Hf6CN5 (C2/m); DFT-LDA; average DOS within approximately ±0.4 eV of the Fermi level: 0.266 states/eV per atom
Ba₂PrRuO₆ (P4/mmm); PBEsol+SOC; net spin moment: 0.25 μB/atom
La₃Pd₄Cd₄ (Immm); r2SCAN meta-GGA; E_f: -0.68 eV/atom
RuCo₃Ni₃ (R3m), +2.25% (0001) biaxial strain; GGA-PBEsol; net spin moment: 0.90 μB/atom
Mg₂MnWO₆ (P2₁/c), without spin polarization; GAM; volume: 10.2 A^3/atom
YHBrI (P-3m1); r²SCAN+D3(BJ); volume: 24.3 A^3/atom
PbZn₅Se₆ (P3m1); SevenNet-0 (machine-learned potential); volume: 25.7 A^3/atom
Al₈P₅Bi₃ (Amm2); GGA-PBEsol; K0: 66 GPa